DFT results

## intermediate in the aqueous cleavage of the Si-O bond of Si(CH3)2-O in the ring Si(CH3)2O(SiH2O) (a cluster model of a low-k organosilicate) by water, 3 further explicit waters, in pure water, associative path; at this point: adduct
ωB97M-V/SMD//B3LYP-D4 results
Si-O Wiberg bond order (bond to the leaving group): 0.49
intrinsic atomic orbital charge on the central Si: 1.64 e
intrinsic atomic orbital charge on the leaving O: -1.08 e

## intermediate in the aqueous cleavage of the Si-O bond of Si(OSiH3)3-OSiH3 (a cluster model of SiO2) by OH⁻ with N(CH3)4⁺, 3 further explicit waters, etchant at 1 mol/L, its parts already together, associative path; at this point: adduct
ωB97M-V/SMD//B3LYP-D4 results
Si-O Wiberg bond order (bond to the leaving group): 0.53
intrinsic atomic orbital charge on the central Si: 1.83 e
intrinsic atomic orbital charge on the leaving O: -1.00 e